| formula | system | method | remark | E_HOMO (slab, before reaction, vs. vacuum) [eV] | pre-reaction lowest unoccupied energy level of the slab with respect to vacuum [eV] |
|---|---|---|---|---|---|
| Si(111):H (1 H per top Si) | etch step (*Si)Si(OH)3 + H2O(g) + H2O(g) → *SiH + H2O(g) + Si(OH)4(g) (H2O breaking the last Si-Si back bond, with a second H2O as the proton's relay; once the site has reacted with 2 H2O), periodic slab with a lateral area of 1.15 nm² | r2SCAN+rVV10 | its k-points omit Γ, so the gap may be too wide | -4.86 | -3.36 |